Compound & Space group & System & Theory & Remark & Isotropic ¹⁴N hyperfine coupling a [MHz] & Axial ¹⁴N hyperfine coupling b (A∥ = a + 2b) [MHz] & Quadrupole coupling eQVzz/h of ¹⁴N [MHz] & Field-gradient asymmetry η & Net spin on the atom (in its Voronoi cell) [electrons] & Net s spin on the atom (in its PAW sphere) [electrons] \\
\hline
Si2N2O & Cmc21 & B on Si's site next to F on O's site, charge -1, spin 1/2, about C1 symmetry, nucleus: N with 3 Si at 1.69 to 1.79 Å, 1.79 Å from the atom with the most spin & HSE06 hybrid DFT & this charge is never the stable one & 10.2 & 1.26 & -2.19 & 0.08 & 0.027 & 0.003 \\